PBEsol gives HfCo$_3$Zn$_2$ (No. 123) a formation energy of -0.2 eV per atom. PBEsol gives Mg4Sn3GeP8 (P1) (remark: doubtful: two programs disagree under PBEsol) a formation energy of -0.3 eV per atom. r2SCAN predicts that CaPtIn2 (Cmcm) has a formation energy of -0.8 eV per atom. r2SCAN predicts that Ga2AlB3N2P4 (Cm) has a formation energy of -0.4 eV per atom. PET-OMat-S (machine-learned potential) gives SrCa$_3$Pt$_6$Cu$_2$ (No. 160) a formation energy of -0.8 eV per atom. PET-MAD-S 1.6+D3(BJ) (machine-learned potential) predicts that RbMg$_4$PAs$_2$ (No. 123) has a formation energy of -0.8 eV per atom. optB88-vdW predicts that Mg$_2$Hg$_3$Zn$_3$Se$_8$ (No. 156) (remark: doubtful: it includes the strain energy of another functional's geometry) has a formation energy of -0.6 eV per atom. r²SCAN+D3(BJ) predicts that Zr$_3$TiTe$_8$ (No. 166) has a formation energy of -1.0 eV per atom. mBEEF predicts that LiGaSnS$_4$ (No. 82) has a formation energy of -0.8 eV per atom. MACE-MPA-0 (machine-learned potential) predicts that NbRu$_2$Cu (No. 123) (remark: doubtful: it relaxed to a cell whose proportions differ from the given one's by over 8%) has a formation energy of -0.1 eV per atom. r2SCAN predicts that TiIrRhGa (No. 119) has a formation energy of -0.9 eV per atom. WC predicts that Na$_2$InI$_3$ (No. 71) has a formation energy of -1.1 eV per atom.